First-principles data

Task: estimate the rev-vdW-DF2 result for the CH4 adsorbate on the Si termination of Mo3Si(110) with an existing CH3 adlayer (7.4 CH3 nm⁻²) (surface cell area 1.35 nm²) (remark: this method missed its lab check on clean surfaces; the layer has a lower arrangement that the search missed).
Answer: adsorption energy E_ads (negative = bound) -0.12 eV and ΔΔE_ads vs. clean surface (positive = weaker binding) 0.02 eV

Task: estimate the r²SCAN+rVV10//rev-vdW-DF2 result for SiH2Cl2 coadsorbed with a pre-existing CH3 adlayer (10.3 per nm²) on Si-terminated C54-TiSi2(111) (surface cell area 1.36 nm²) (remark: the same calculation in rev-vdW-DF2 missed its lab check on clean surfaces; the surface itself rearranges; the layer rearranges into a lower form than its reference; an adsorbed state may be short-lived; the layer has a lower arrangement that the search missed; may include a further rebuilding of the surface).
Answer: adsorption energy E_ads (negative = bound) -0.29 eV

Q: What does optB88-vdW//rev-vdW-DF2 give for AlCl3 on Al/Co-terminated CoAl(110) with 6.6 preadsorbed Cl atoms/nm² (surface cell area 0.91 nm²) (remark: the same calculation in rev-vdW-DF2 missed its lab check on clean surfaces; the layer rearranges into a higher form than its reference, and a lower one may exist; an adsorbed state may be short-lived)?
A: The adsorption energy E_ads (negative = bound) is -0.98 eV.

Task: estimate the RPBE-D3//r²SCAN+rVV10 result for hexafluoroacetylacetone (enol) adsorbed on fluorinated bixbyite In2O3(111), with 3.4 bridging F per nm² (intact molecule, surface coverage 0.56 nm^-2) (remark: not checked against measurements; at best metastable, as a reacted form is lower in r2SCAN+rVV10; a bond of the surface opens).
Answer: adsorption energy (negative if bound) -0.48 eV

Task: estimate the ωB97M-V//r²SCAN+rVV10 result for C2H6 adsorbed on the clean AlN(10-10) surface (intact molecule, surface coverage 1.08 nm^-2) (remark: not checked against measurements).
Answer: adsorption energy (negative if bound) -0.54 eV

Task: estimate the optB88-vdW//rev-vdW-DF2 result for CH3CH2I(ads) on Mo(110) precovered with cyclopentadienyl (Cp) groups at 2.3 per nm² (surface cell area 1.75 nm²) (remark: the same calculation in rev-vdW-DF2 missed its lab check on clean surfaces).
Answer: adsorption energy E_ads (negative = bound) -1.36 eV

Task: estimate the rev-vdW-DF2 result for HMe-amd adsorbed on Al/Cu-terminated θ-CuAl2(101) (HMe-amd: N,N'-dimethylacetamidine) (remark: this method missed its lab check).
Answer: adsorption energy E_ads (negative = bound) -1.49 eV and E_form (ref. CH4(g), NH3(g), H2(g)) 3.06 eV

Task: estimate the r²SCAN+rVV10 result for hexafluorobutadiene adsorbed on GaN(0001), with OH on three in four of the top Ga atoms and H2O on the rest (coverage 0.95 per nm², intact) (remark: not checked against measurements; the slab has an unscreened polarization field; the surface is metastable, as it has a lower form; at best metastable, as a reacted form is lower in r2SCAN+rVV10).
Answer: adsorption energy (negative if bound) -0.51 eV

Task: estimate the optB88-vdW//rev-vdW-DF2 result for HMe-amd adsorbed on Co/Si-terminated CoSi2(110) (HMe-amd: N,N'-dimethylacetamidine) (remark: the same calculation in rev-vdW-DF2 missed its lab check).
Answer: adsorption energy E_ads (negative = bound) -2.00 eV and E_form (ref. CH4(g), NH3(g), H2(g)) 2.49 eV

Q: What does rev-vdW-DF2 give for Al(CH3)2Cl on Al3Ti(110) with Al termination and an Br precoverage of 8.6 per nm² (surface cell area 1.4 nm²) (remark: this method missed its lab check on clean surfaces; the surface itself rearranges; the layer rearranges into a lower form than its reference; may include a further rebuilding of the surface)?
A: The adsorption energy E_ads (negative = bound) is -0.28 eV.

Q: What does optB88-vdW//rev-vdW-DF2 give for CH3CHCH2 adsorbed on Al/Cu-terminated η2-CuAl(001) (axes b < c < a) (remark: the same calculation in rev-vdW-DF2 missed its lab check)?
A: The adsorption energy E_ads (negative = bound) is -1.39 eV and the E_f (vs. CH4(g), H2(g)) is 1.41 eV.

Task: estimate the rev-vdW-DF2//r²SCAN+rVV10 result for acetylacetone (enol) adsorbed on bare tetragonal SrTiO3(001), TiO2-ended (intact molecule, surface coverage 0.83 nm^-2) (remark: the real surface's reconstruction is left out; at best metastable, as a reacted form is lower in r2SCAN+rVV10).
Answer: adsorption energy (negative if bound) -1.25 eV